At the SCAN level, rhombohedral CrB3 (chromium boride) [R-3m] (with the lattice vectors of WB3) (remark: doubtful: the average over energy may be far from the value at the Fermi level itself, and can even change the other way) shows a DOS within ~0.2 eV of E_F of 0.397 states/eV per atom. According to r2SCAN, Mg3Y4Ag [P4/mmm] (-0.5% biaxial strain in the (110) plane) has a DOS within ~0.2 eV of E_F of 0.971 states/eV per atom, an energy difference ΔE with respect to the unstrained lattice of 0.407 meV atom⁻¹ and a mean in-plane stress (negative in compression) of -0.528 GPa. At the PBEsol level, cubic LaSm3N4 (lanthanum samarium nitride) [Pm-3m] (-3.6% uniaxial deformation along [110], cell otherwise fixed) (remark: doubtful: the average over energy may be far from the value at the Fermi level itself, and can even change the other way) shows a DOS within ~0.2 eV of E_F of 2.406 states/eV per atom. According to BEEF-vdW, Co4Ni [Immm] (+1.6% biaxial strain in the (100) plane) has a DOS within ~0.2 eV of E_F of 1.183 states/eV per atom, a near-E_F spin polarization of -75.73 %, a maximum local spin moment of 1.739 Bohr magnetons, an energy difference ΔE with respect to the unstrained lattice of 6.410 meV atom⁻¹ and a mean in-plane stress (negative in compression) of 5.802 GPa. At the SCAN level, orthorhombic Zr3MoRu2Si3 (zirconium molybdenum ruthenium silicide) [Amm2] (uniaxial strain ∥ [001]: -1.5%) (remark: doubtful: the average over energy may be far from the value at the Fermi level itself, and can even change the other way) shows a DOS within ~0.2 eV of E_F of 0.330 states/eV per atom. According to r2SCAN, Ta5Rh4Co [P4/mmm] has a DOS within ~0.2 eV of E_F of 0.790 states/eV per atom. According to r2SCAN, Sr6ZnGa [Cmmm] has a DOS within ~0.2 eV of E_F of 0.800 states/eV per atom. According to WC, trigonal Co2PtNi3 intermetallic [P3m1] has a DOS within ~0.2 eV of E_F of 1.237 states/eV per atom, a near-E_F spin polarization of -72.44 % and a maximum local spin moment of 1.797 Bohr magnetons. According to rSCAN, Cr3Si-type trimolybdenum silicide (uniaxial strain ∥ [001]: -1.5%) (remark: doubtful) has a DOS within ~0.2 eV of E_F of 0.472 states/eV per atom. At the PBEsol+D3(BJ)-ATM+SOC level, tetragonal U2Mo intermetallic [I4/mmm] shows a DOS within ~0.2 eV of E_F of 2.299 states/eV per atom and a mean carrier speed at the Fermi energy of 2.024 10⁵ m/s. According to PBEsol, orthorhombic PbAg2AlSe4 (lead silver aluminum selenide) [I222] has a DOS within ~0.2 eV of E_F of 0.289 states/eV per atom. At the HSE06 level, SrAgSn [P-6m2] shows a DOS within ~0.2 eV of E_F of 0.191 states/eV per atom. At the WC level, cubic NaAc2OsSe6 (sodium actinium osmium selenide) [Fm-3m] shows a DOS within ~0.2 eV of E_F of 0.965 states/eV per atom. According to LDA, trigonal Hg2SnSTe2 [P-3m1] has a DOS within ~0.2 eV of E_F of 0.299 states/eV per atom. According to mBEEF, monoclinic HfPdNi2Si4 (hafnium palladium nickel silicide) [Pm] (uniaxial strain ∥ [001]: +2.4%) has a DOS within ~0.2 eV of E_F of 0.413 states/eV per atom. According to mBEEF, orthorhombic HgSbTe2 [Amm2] has a DOS within ~0.2 eV of E_F of 0.397 states/eV per atom and a mean carrier speed at the Fermi energy of 8.475 10⁵ m/s. At the HSE06 level, orthorhombic Ru3Pt intermetallic [Imm2] (with the lattice vectors of Ru3Ni) shows a DOS within ~0.2 eV of E_F of 0.707 states/eV per atom and a mean carrier speed at the Fermi energy of 5.468 10⁵ m/s. At the r²SCAN-L level, orthorhombic Hg7Cu intermetallic [Cmmm] shows a DOS within ~0.2 eV of E_F of 0.322 states/eV per atom. According to MS0, δ′-niobium nitride [P63/mmc] (P = 1.5 GPa) has a DOS within ~0.2 eV of E_F of 0.286 states/eV per atom and a mean carrier speed at the Fermi energy of 4.473 10⁵ m/s. According to PBEsol, hexagonal ScCuGe (scandium copper germanide) [P63/mmc] (remark: doubtful) has a DOS within ~0.2 eV of E_F of 0.430 states/eV per atom. According to r2SCAN, alpha-molybdenum diboride [P6/mmm] has a DOS within ~0.2 eV of E_F of 0.475 states/eV per atom and a mean carrier speed at the Fermi energy of 6.708 10⁵ m/s. According to TPSS, monoclinic In2Sb2S3Te3 [P2/m] (remark: doubtful) has a DOS within ~0.2 eV of E_F of 0.248 states/eV per atom. According to optB88-vdW, trigonal Cu2SrGeSb2 [P-3m1] ((0001) biaxial strain, ε_∥ = +2%, ε_⊥ = 0) has a DOS within ~0.2 eV of E_F of 0.133 states/eV per atom. At the r²SCAN+rVV10 level, Ta2MoS4Se2 [P-6m2] (-3% biaxial strain in the (0001) plane) shows a DOS within ~0.2 eV of E_F of 0.527 states/eV per atom, an energy difference ΔE with respect to the unstrained lattice of 31.03 meV atom⁻¹ and a mean in-plane stress (negative in compression) of -8.358 GPa. At the r2SCAN level, tetragonal InPd6Te (indium palladium telluride) [P4/mmm] (uniaxial strain ∥ [110]: -1%) shows a DOS within ~0.2 eV of E_F of 0.467 states/eV per atom, an energy difference ΔE with respect to the unstrained lattice of 0.688 meV atom⁻¹ and a stress along the uniaxial loading direction (positive for tension) of -1.404 GPa. According to r2SCAN, monoclinic Hf2CoNi3Si4 (hafnium cobalt nickel silicide) [Cm] has a DOS within ~0.2 eV of E_F of 0.642 states/eV per atom. At the HSE06 level, AuPb [P21/m] shows a DOS within ~0.2 eV of E_F of 0.366 states/eV per atom and a mean carrier speed at the Fermi energy of 11.39 10⁵ m/s. According to OFR2, Pt4Cu3Al [I4/mmm] has a DOS within ~0.2 eV of E_F of 0.392 states/eV per atom. According to OFR2, AsTe2 [R-3m] has a DOS within ~0.2 eV of E_F of 0.805 states/eV per atom. According to HSE06, orthorhombic NbAu3 intermetallic [Pmmn] has a DOS within ~0.2 eV of E_F of 0.235 states/eV per atom, a Voigt–Reuss–Hill shear modulus of 66.74 GPa, an E_VRH of 178.8 GPa, a ν_H of 0.340, a longitudinal acoustic velocity (polycrystalline average) of 4.084 km s⁻¹ and an aggregate shear-wave velocity V_S of 2.013 km s⁻¹. At the LDA level, trigonal Ca2YS3 (calcium yttrium sulfide) [P-3m1] shows a DOS within ~0.2 eV of E_F of 0.228 states/eV per atom, a Voigt–Reuss–Hill shear modulus of 53.19 GPa, an E_VRH of 130.6 GPa, a C11 of 147.8 GPa, a C12 of 38.53 GPa and a C13 of 53.43 GPa. According to LDA, Y2Pt4ZnGa3 [P-4m2] has a DOS within ~0.2 eV of E_F of 0.438 states/eV per atom.